Computed values

Within RPBE//rev-vdW-DF2, the reaction SiICH3* → SiCH3* + I* on Si-terminated hexagonal MoSi2(10-11) is found to have an activation barrier from the adsorbed reactant of 0.22 eV.
the dissociation of adsorbed CHCHCCHCHC into adsorbed CCHCHCCHC and H on Ru(10-11) was studied in optB88-vdW//rev-vdW-DF2 (remark: the same calculation in rev-vdW-DF2 missed its lab check), where its activation barrier from the adsorbed reactant equals 0.50 eV.
breakdown of Al(CH<sub>3</sub>)<sub>2</sub>Cl already adsorbed on rhodium (111) into Al(CH<sub>3</sub>)Cl* and CH<sub>3</sub>* was studied in optB88-vdW//rev-vdW-DF2 (remark: the same calculation in rev-vdW-DF2 missed its lab check; it probably has a faster way to split), where its activation barrier from the adsorbed reactant equals 0.03 eV and its energy of the transition state relative to the gas-phase reactant equals -1.88 eV.
Within optB88-vdW//rev-vdW-DF2, the dissociation step *B2 → 2 *B on the (110) facet of NiAl terminated by both Al and Ni (remark: the same calculation in rev-vdW-DF2 missed its lab check; the surface itself rearranges; the saddle has no imaginary mode on a rigid slab) is found to have an activation barrier from the adsorbed reactant of 1.01 eV.
the reaction TiNF3* → TiNF2* + F* on N/Ti-terminated TiN(100) was studied in rev-vdW-DF2 (remark: this method missed its lab check), where its activation barrier from the adsorbed reactant equals 1.40 eV.
Within optB88-vdW//rev-vdW-DF2, the dissociation of adsorbed SiHBr<sub>3</sub> into adsorbed SiHBr<sub>2</sub> and Br on Mo(110) (remark: the same calculation in rev-vdW-DF2 missed its lab check; it probably has a faster way to split) is found to have an activation barrier from the adsorbed reactant of 0.00 eV and an energy of the transition state relative to the gas-phase reactant of -1.04 eV.
Within RPBE//rev-vdW-DF2, the reaction SiIOH* → SiOH* + I* on Ru/Si-terminated CsCl-type RuSi(110) is found to have an activation barrier from the adsorbed reactant of 0.14 eV.
the dissociation of Al(CH<sub>3</sub>CH(CH<sub>2</sub>)CH<sub>3</sub>)I2* into AlI<sub>2</sub>* and CH<sub>3</sub>CH(CH<sub>2</sub>)CH<sub>3</sub>* on Al-terminated γ-TiAl(110) was studied in r2SCAN+rVV10//rev-vdW-DF2 (remark: the same calculation in rev-vdW-DF2 missed its lab check; only an estimate, as no saddle converged; the slab's lower magnetic state isn't used), where its activation barrier from the adsorbed reactant equals 0.24 eV and its energy of the transition state relative to the gas-phase reactant equals -1.84 eV.
the reaction HCO* → CH* + O* on Ir(111) was studied in optB88-vdW//rev-vdW-DF2 (remark: the same calculation in rev-vdW-DF2 missed its lab check), where its activation barrier from the adsorbed reactant equals 1.48 eV.
Within optB88-vdW//rev-vdW-DF2, CH<sub>3</sub>NH* dissociation to CH<sub>3</sub>N* + H* on the CoSi<sub>2</sub>(110) surface exposing both Co and Si (remark: the same calculation in rev-vdW-DF2 missed its lab check) is found to have an activation barrier from the adsorbed reactant of 1.13 eV.
Within r2SCAN+rVV10//rev-vdW-DF2, TiCl<sub>4</sub>* → TiCl<sub>3</sub>* + Cl* on Si-terminated C54-TiSi<sub>2</sub>(111) with 17.6 Ti/nm² preadsorbed (1.36 nm² cell) (remark: the same calculation in rev-vdW-DF2 missed its lab check on clean surfaces' barriers; it may split as it lands; the program warned about an electronic state) is found to have an activation barrier from the adsorbed reactant of 0.27 eV.
the dissociation of adsorbed CH<sub>2</sub>NH into adsorbed CH<sub>2</sub>N and H on Pt(111) was studied in rev-vdW-DF2 (remark: this method missed its lab check), where its activation barrier from the adsorbed reactant equals 1.29 eV and its energy of the transition state relative to the gas-phase reactant equals -0.27 eV.